* amorphous InGaZnO4 of low density (5.53 g/cm³), Ga atom (bonded to 4 O; to 5 O without the defect; 2.43 Å from the defect) at an O vacancy (charge +2; the missing O was bonded to 2 Ga and 2 Zn; nearest metals Zn at 2.1 Å, Ga at 2.3 Å, Ga at 2.4 Å, Zn at 2.4 Å and Ga at 2.9 Å): HSE06 on r2SCAN geometries (remark: such values missed their lab check; a learned potential made the glass) quadrupole coupling C_Q of ⁷¹Ga 12.0 MHz